Simulation summary

Formula & Case & Theory & Remark & Result \\
\hline
m-phase (P21/c) ZrO2(001) capacitor with Pt(110) top and bottom electrodes shorted together & 8 cation planes thick, clamped to the polar phase's lattice, twofold axis a along the polar phase's long axis, fcc Pt strained to fit the film, abrupt single-domain model, at the narrower of its two interfaces & r2SCAN+rVV10 & not checked against measurements; the electrode is strained by up to 5.3%; an electrode reconstructed & areal density of contacts from the film's O to the electrode's Pt 8.8 per nm²; shortest length of contacts from the film's O to the electrode's Pt 2.01 Å; mean length of contacts from the film's O to the electrode's Pt 2.16 Å; areal density of contacts from the film's Zr to the electrode's Pt 21.3 per nm²; shortest length of contacts from the film's Zr to the electrode's Pt 2.73 Å; mean length of contacts from the film's Zr to the electrode's Pt 3.26 Å \\
a shorted capacitor of wurtzite AlN (0001) between O-ended RuO2(101) electrodes & 8 cation planes thick, rutile RuO2 strained to fit the film, single domain, polarized from bottom to top, with one N moved from the film's outermost layer into the electrode at the bottom interface, one per 50 Å², neutral cell, planes counted from the interface that the polarization points away from & r2SCAN+rVV10 & not checked against measurements; an electrode reconstructed; the vacancy moved or changed its form; the defect may be spread over several sites & out-of-plane polar cation-anion offset in cation plane 7 0.56 Å; out-of-plane polar cation-anion offset in cation plane 8 0.56 Å \\